First-principles data

compound, symmetry, theory, density [g/cm^3], energy above the lowest-energy combination of other phases [meV/atom], atomisation energy per atom [eV/atom]
monoclinic HgCN5H2, P21/c, r2SCAN+rVV10, 4.47, 256, 4.01
Cs2HfF6, P-3m1, r2SCAN, 5.28, -43, 5.16